Simulation summary

(110) Mn3Ir5 surface (space group No. 65)
functional: r2SCAN
E_surf: 2.57 J m-2

(10-11) Sc2Mn12GaGe11 surface (space group No. 187)
functional: r2SCAN
E_surf: 1.49 J m-2

(100) B5H9 surface (space group No. 107)
functional: r2SCAN
E_surf: 0.02 J m-2

(110) orthorhombic I surface
functional: r²SCAN+rVV10
remark: perhaps lowered by a distortion
E_surf: 0.14 J m-2

(11-20) Rb2LiAlH6 surface (space group No. 164)
functional: r2SCAN
E_surf: 0.36 J m-2

(31-3) ordered Mg0.25Zn0.75O surface (space group No. 8)
functional: r2SCAN
E_surf: 1.26 J m-2

(100) Ag2SiS3 surface (space group No. 14)
functional: r2SCAN
remark: perhaps lowered by a distortion
E_surf: 0.30 J m-2

(102) ErCoIn5 surface (space group No. 123), spin polarization neglected
functional: r2SCAN
E_surf: 0.97 J m-2

Cd2MnTe3 (space group I-4m2), (001) surface
functional: r2SCAN
E_surf: 0.36 J m-2

(011) NaLa(CO3)2 surface (space group No. 26)
functional: r²SCAN+rVV10
E_surf: 0.70 J m-2

(100) C15 HfCo2 surface (space group No. 227)
functional: r2SCAN
E_surf: 2.59 J m-2

Ba2MgO3 (space group Fddd), (103) surface
functional: r2SCAN
E_surf: 0.13 J m-2

(121) MnPd4 surface (space group No. 87)
functional: r2SCAN
E_surf: 1.50 J m-2

LaSiAs3 (space group Pna21), (010) surface
functional: r2SCAN
E_surf: 0.74 J m-2

(10-13) MnFeAl surface (space group No. 194)
functional: r2SCAN
remark: perhaps lowered by a distortion
E_surf: 1.94 J m-2

RbAg3Te2 (space group C2/m), (111) surface
functional: r2SCAN
E_surf: 0.24 J m-2